First-principles data

compound	system	theory	remark	result
N at the coincidence interface of Cu(111) with β-Si3N4(0001)	substituting on the most open Cu site, one solute atom per 0.50 nm², matched at 9:1 surface cells, rotated by 0°, Si3N4 strained by -0.3% and -0.3%	DFT-r2SCAN	not checked against measurements; an idealized interface, with no sites tried inside the Si3N4	E_seg relative to an interstitial site in bulk Cu (negative if bound) 0.36 eV
underdense amorphous InGaZnO4 of density 4.75 g/cm³	O atom (neighbours Ga at 1.82 Å (which has 4 O), In at 2.14 Å (4 O), In at 2.15 Å (5 O); 2.72 Å from the defect) at an O vacancy (charge +1; the missing O was bonded to 1 In, 1 Ga and 1 Zn; nearest metals In at 1.7 Å, Zn at 1.9 Å, Ga at 2.7 Å, Zn at 2.9 Å and Zn at 3.6 Å)	DFT-r2SCAN	not checked against measurements; a learned potential made the glass; this form is never the stable one in HSE06	¹⁷O isotropic hfcc -96.0 MHz; ¹⁷O HFC tensor principal value of least magnitude -85.0 MHz; principal value of A(¹⁷O) with the second-largest magnitude -86.0 MHz; largest-magnitude principal component of the oxygen-17 hyperfine interaction -118 MHz